{"formula": "C2H2 adsorbed on Rh(111) precovered with 15.9 Zn per nm²", "case": "1.01 nm² cell", "xc": "rev-vdW-DF2", "net charge of the adsorbed species by Bader analysis [e]": -0.73, "adsorption-induced work function shift Δφ [eV]": -0.21, "maximum harmonic vibrational wavenumber of the adsorbate [1/cm]": 2961}
{"formula": "the gas-phase reaction CrCp2 + NH3 → CrCp(NH2) + CpH", "xc": "ωB97M(2)//PBE0-D3(BJ)", "remark": "not checked against measurements; far from the other functionals; a ground state's spin is unsure", "reaction enthalpy at 298 K [kJ/mol]": 176.6}
{"formula": "BN", "sg": "F-43m", "case": "coherent twin boundary on (111), a rotation twin, with 2×10²⁰ free holes per cm³", "xc": "DFT (r2SCAN)", "excess volume per unit fault area, ΔV/A [Å]": 0.019}
{"formula": "amorphous InGaZnO4 (cooled at 3 K/ps)", "case": "Zn atom (bonded to 4 O; 2.72 Å from the defect) at interstitial H (charge +1; as a hydroxyl; nearest metals In at 2.5 Å, In at 2.7 Å, In at 2.7 Å, Zn at 2.7 Å and Ga at 2.7 Å)", "xc": "HSE06 on r²SCAN geometries", "remark": "such values missed their lab check; a learned potential made the glass; the sign means little, as η is near 1", "⁶⁷Zn quadrupolar coupling constant C_Q [MHz]": -15.5}
{"formula": "sublimation Al2(C12H26N2O2)2(Me)2(s) → Al2(C12H26N2O2)2(Me)2(g) (C12H26N2O2 has SMILES CN(C)CCN(CC(C)(C)[O-])CC(C)(C)[O-])", "case": "crystalline molecular solid, P21/c symmetry, primitive-cell Z = 2", "xc": "r²SCAN+rVV10//rev-vdW-DF2", "remark": "the same calculation in rev-vdW-DF2 missed its lab check on differences between like compounds", "electronic sublimation energy (no vibrational corrections) [kJ/mol]": 189.1, "ΔH_subl at 298 K (est., static energy less 2RT) [kJ/mol]": 184.1}
{"formula": "the reaction CH3C(CH2)CH2* → tmm* + H* on Al-terminated θ-CuAl2(001)", "case": "tmm: trimethylenemethane", "xc": "rev-vdW-DF2", "remark": "this method missed its lab check", "activation energy from the adsorbed reactant [eV]": 1.03}
{"formula": "rutile-structured TiO2 with 2 yttrium substituted for titanium and 1 missing oxygen atom per 16 formula units", "case": "minimum-energy configuration among those examined, no residual stress, sp. gr. P1, rutile parent-cell axes (a ≤ b)", "xc": "DFT (LDA)", "remark": "not checked against measurements; the rutile cell is partly reconstructed; the rutile cell can't hold a distortion that may lower it", "lattice constant a [Å]": 4.587, "unit-cell edge length b [Å]": 4.612, "unit cell parameter c [Å]": 3.013, "V_cell/Z [Å^3]": 31.84, "max. cell-angle deviation from 90° [°]": 2.7}
{"formula": "Cu", "sg": "Fm-3m", "case": "interstitial-interstitial B–C complex, 108 atoms in the defect-free supercell", "xc": "DFT (r2SCAN)", "B–C interatomic distance (most energetically favourable geometry identified) [Å]": 1.56}